Calculated properties

Calculations on a neutral missing Zn atom in alpha-dipotassium tetrabromozincate (28-site supercell, all Δμ = 0 relative to the elemental phases) with r2SCAN yield an E_form of 4.74 eV. Calculations on a neutral missing Sb atom (site 2 of 6) in triclinic InGa₅Sb₆ (space group P1) (24-site supercell, all Δμ = 0 relative to the elemental phases) with HSE06 (remark: doubtful: it includes the strain energy of another functional's geometry) yield an E_form of 2.73 eV. With r2SCAN, we obtain for neutral interstitial Pt in filled skutterudite LaPt₄Ge₁₂ (34-site supercell, all Δμ = 0 relative to the elemental phases) an E_form of 0.07 eV. With r2SCAN, we obtain for a neutral missing In atom (site 6 of 6) in trigonal In₃PAs₂ (space group P3m1) (48-site supercell, all Δμ = 0 relative to the elemental phases) (remark: doubtful) an E_form of 3.68 eV. Calculations on neutral antisite Ga on the Pd sublattice in tetragonal PdGa₅ (space group I4/mcm) (supercell of 24 atoms, under palladium-rich conditions) with BEEF-vdW (remark: doubtful: it includes the strain energy of another functional's geometry) yield an E_form of 2.52 eV. With MS-B86bl, we obtain for a neutral missing Ir atom in hexagonal BaIr₂Ga₉ (space group P6/mmm) (24-site supercell, all Δμ = 0 relative to the elemental phases) (remark: doubtful: it includes the strain energy of another functional's geometry) an E_form of 2.04 eV. Calculations on neutral antisite Ga on the Ag sublattice in monoclinic AgZnGaSe₃ (space group Cm) (36-site supercell, all Δμ = 0 relative to the elemental phases) with r2SCAN yield an E_form of 0.93 eV. Calculations on a neutral missing O atom (site 7 of 8) in monoclinic TiGeO₄ (space group Cm) (36-site supercell, all Δμ = 0 relative to the elemental phases) with r2SCAN yield an E_form of 4.11 eV. Calculations on neutral antisite Mo on the Mn sublattice in tetragonal V₂MoMn (space group P4/mmm) (32-site supercell, all Δμ = 0 relative to the elemental phases) with PBEsol yield an E_form of 0.32 eV. Calculations on a neutral Si vacancy (4-fold site) in EuRhSi3 (space group I4mm) (25-atom cell, from the pure elements) with r2SCAN (remark: doubtful: it includes the strain energy of another functional's geometry) yield an E_form of 1.81 eV. Calculations on a neutral missing Al atom (site 3 of 6) in trigonal PtNiCu₂Al₆ (space group P3m1) (30-site supercell, all Δμ = 0 relative to the elemental phases) with MS1 (remark: doubtful: it includes the strain energy of another functional's geometry) yield an E_form of 1.81 eV. With HSE06, we obtain for neutral antisite Mo on the Co sublattice (site 3 of 4) in tetragonal TaNb₂MoCo₁₂ (space group I4mm) (32-site supercell, all Δμ = 0 relative to the elemental phases) (remark: doubtful: it includes the strain energy of another functional's geometry) an E_form of 0.69 eV. Calculations on neutral antisite Mo on the Fe sublattice in rhombohedral Hf₂MoFe₃ (space group R-3m) (24-site supercell, all Δμ = 0 relative to the elemental phases) with PET-OMat-S (machine-learned potential) (remark: not the ground state) yield an E_form of 0.55 eV. Calculations on a neutral missing C atom in tetragonal CSi₇ (space group P-4m2) (supercell of 32 atoms, under carbon-rich conditions) with PET-OMat-S (machine-learned potential) yield an E_form of 0.78 eV. Calculations on a neutral missing Al atom (site 2 of 2) in rhombohedral BaPtAl₂ (space group R3m) (32-site supercell, all Δμ = 0 relative to the elemental phases) with PBEsol (remark: doubtful) yield an E_form of 1.10 eV. Calculations on a neutral Zn vacancy (4-fold site) in Sr2Zn3Ga5 (space group P-4m2) (30-atom cell, from the pure elements) with PET-MAD-S 1.6 (machine-learned potential) yield an E_form of 0.90 eV.